r²SCAN+U run on TlCeSn2Br8 (space group P2/m) finished: conduction-band effective mass = 17.00 m_0